In2GaBAs4 (Pmm2, no. 25), C_As (next to 2 B), 1-in-16 replacement by PBEsol+D3 (remark: doubtful: it includes the strain energy of another functional's geometry) → substitution energy E_sub 1.9 eV
In5AlP5As (Pm, no. 6), Al_In⁰ (site 5 of 5), 24-atom supercell by r²SCAN → average nearest-neighbor outward relaxation at the defect site -0.130 Å, maximum atomic displacement in the host lattice 0.149 Å